Calculated properties

crystal	case	theory	remark	shortest adsorbate-to-substrate H–Ir bond distance [angstrom]
H atom adsorbed on Ir(211) at an O precoverage of 9.1 nm⁻²	periodic surface cell of 1.09 square nanometres	rev-vdW-DF2	the layer rearranges into a lower form than its reference; the search may have missed a lower arrangement of the layer	1.75
atomic H adsorbed on Si-terminated IrSi(011) (axes b < a < c) precovered with 2.5 Cl per nm²	periodic surface cell of 1.57 square nanometres	rev-vdW-DF2	-	1.60